Computed values

| compound | symmetry | method | result |
|---|---|---|---|
| orthorhombic MoRh5Pt6 | #71 | r2SCAN meta-GGA | EFG asymmetry parameter η at the Mo site 0.01 |
| orthorhombic Sr2CoRhO5 | #36 | r2SCAN meta-GGA | slowest spin-wave velocity vsw 0.82 km s⁻¹ |